Computed values

r2SCAN ΔSCF run on diamond-cubic Ge (space group Fd-3m), B on Ge's site next to Bi on Ge's site, at the measured lattice, charge 0, atom: Bi with 1 B at 2.41 Å and 3 Ge at 2.70 Å, part of the defect (remark: such values missed their lab check, which had only other elements; one k-point can split like atoms by about 0.3 eV; the frozen core may make Bi's shifts too large) finished: Bi 4f BE shift referenced to the bismuth-on-germanium defect with charge +1 = -0.24 eV, initial-state term of ΔEB(Bi 4f) (reference: Bi on the Ge site, defect charge +1) = -0.26 eV, Bi 4f XPS shift due to final-state effects (referenced to bismuth substituting for germanium in the +1 charge state) = 0.02 eV
r2SCAN ΔSCF run on HfSiO4 (space group I41/amd), Bi_Hf defect, charge +1, atom: Bi with 8 O at 2.14 to 2.28 Å, part of the defect (remark: such values missed their lab check, which had only other elements; the frozen core may make Bi's shifts too large; less sure, as charge may have moved towards the hole) finished: Bi 4f BE shift referenced to the bismuth-on-hafnium defect with charge -1 = 2.14 eV, Bi 4f XPS shift due to final-state effects (referenced to bismuth substituting for hafnium in the -1 charge state) = -0.62 eV